Formula & Case & Functional & Remark & Result \\
\hline
amorphous indium gallium zinc oxide with an atomic ratio of In:Ga:Zn = 3:2:1 & O atom (bonded to 2 In, 1 Ga and 1 Zn; 2.81 Å from the defect) at an O vacancy holding two H (charge 0; as two H on metals; the missing O was bonded to 2 In and 1 Zn; nearest metals In at 2.0 Å, Zn at 2.3 Å, In at 2.4 Å, Ga at 2.8 Å and Ga at 3.4 Å) & LAK on r²SCAN geometries & such values missed their lab check; a learned potential made the glass & nuclear quadrupole coupling constant C_Q of ¹⁷O 1.67 MHz \\
InGaZnO$_4$ in a low-density amorphous state at 5.24 g/cm³ & O atom (bonded to 1 Ga and 2 Zn; 3.43 Å from the defect) at an O vacancy (charge 0; the missing O was bonded to 2 In and 1 Zn; nearest metals In at 1.8 Å, Zn at 2.1 Å, In at 2.5 Å, Ga at 3.1 Å and Ga at 3.6 Å) & DFT (r2SCAN) & such values missed their lab check; a learned potential made the glass & nuclear quadrupole coupling constant C_Q of ¹⁷O 4.65 MHz; EFG tensor asymmetry 0.32 \\